Calculated properties

formula & symmetry & system & theory & lattice thermal conductivity [W/(m K)] & isotopically pure lattice thermal conductivity [W/(m K)] & lattice thermal conductivity in 100 nm grains [W/(m K)] & lattice thermal diffusivity [mm²/s] & isochoric heat capacity [MJ/(m³ K)] & heat capacity weighted anharmonic linewidth percent of frequency \\
\hline
K$_2$Zn$_2$Be$_2$Si$_3$O$_{11}$ & No. 74 & at a temperature of 600 K & DFT-r2SCAN & 1.7 & 1.7 & 1.6 & 0.58 & 2.98 & 5.9 \\